First-principles data

crystal, case, functional, remark, lower limit on νi of the TS imaginary mode [1/cm]
OH-terminated amorphous SiO2 (4.1 OH nm⁻²), "reaction (O)2BCl* + H2O → (O)2B(OH)* + HCl (co-reactant's ligand exchange; following O-H* + BCl3 → O-BCl2* + HCl and then O-H* + O-BCl2* → (O)2BCl* + HCl; the grafted B is bonded to two O of the surface), simulation cell of area 1.45 nm²", r²SCAN+rVV10, one patch of a glass that a learned potential made; so low a frequency is only rough, 192